AM05 run on CaCuO2 in Cmmm, (110) surface, 13.5 Å film (remark: doubtful: it includes the strain energy of another functional's geometry) finished: surface energy = 1.24 J/m²
r2SCANh run on Cs2HfBrI5 in I4mm, Cl substituting for Br, 1 in 4 finished: calculated widest gap near the Fermi level = 3.097 eV, calculated gap between filled and empty levels = 3.097 eV